We ran HSE06 on an O vacancy near the interface of SiO2 on GaN(1-100) (1.4 Å into the amorphous SiO2 from interface 2, at a site bonded to 2 Si) (remark: one site in one model; a metastable level; this method missed its lab check; includes rebonding) and found that its Franck–Condon (vertical) charge transition level, +1 → +2, above the GaN valence band edge is 0.35 eV, its reorganization energy in the final charge state, q = +1 → +2 is 1.67 eV and its mass-weighted structural difference between the equilibrium geometries in charge states +2 and +1 is 6.8 amu^½ Å.
When V_N near the interface of coherently strained Al0.25Ga0.75N on GaN(0001) (6.0 Å into the Al0.25Ga0.75N from interface 1, the Ga-face (0001) of GaN against Al0.25Ga0.75N, site bonded to 1 Al + 3 Ga) is calculated with HSE06 (remark: one site in one model; a metastable level; this method missed its lab check), the Franck–Condon (vertical) charge transition level, +2 → +1, above the GaN valence band edge is 1.51 eV, the reorganization energy in the final charge state, q = +2 → +1 is 1.00 eV and the mass-weighted structural difference between the equilibrium geometries in charge states +2 and +1 is 3.4 amu^½ Å.
When an N vacancy near the interface of Al2O3 on GaN(0001) (0.9 Å into the GaN from interface 2, the N face, (000-1), of GaN against Al2O3, at a site bonded to 1 Al + 3 Ga) is calculated with HSE06 (remark: one site in one model; a metastable level; this method missed its lab check), the Franck–Condon (vertical) charge transition level, +2 → +1, above the GaN valence band edge is 1.81 eV, the reorganization energy in the final charge state, q = +2 → +1 is 1.07 eV, the Franck–Condon (vertical) charge transition level, +1 → +2, above the GaN valence band edge is -0.21 eV, the reorganization energy in the final charge state, q = +1 → +2 is 0.95 eV and the mass-weighted structural difference between the equilibrium geometries in charge states +2 and +1 is 3.7 amu^½ Å.